Na2HgSiS4 (I-4) by DD-RSH-CAM with spin-orbit coupling => calculated E_gap 4.07 eV
Ac3SbSe3 (R3c) by HSEsol => calculated E_gap 1.23 eV
LuInO3 (R-3) by HSE06 => calculated E_gap 4.45 eV
BeHfO3 (Pnma) by HSE06 => calculated E_gap 6.06 eV
TlSiTe2 (P21/c) by HSE06 => calculated E_gap 1.45 eV
Be11B2C5 (P3m1) by HSE06 => calculated E_gap 1.22 eV
Ba4BiO2Br (P4mm) by r2SCANh => calculated E_gap 0.48 eV
TaSCl (R3m) by HSE06 => calculated E_gap 1.23 eV
LiSb(BO3)2 (R-3c) by r²SCAN => calculated E_gap 4.55 eV
Li4Sn3O8 (C2/m) by HSE06 => calculated E_gap 4.26 eV
RbMoNS2 (Cmcm) by HSE06 => calculated E_gap 1.30 eV
LiCaP (Pnma) by HSE06 => calculated E_gap 2.03 eV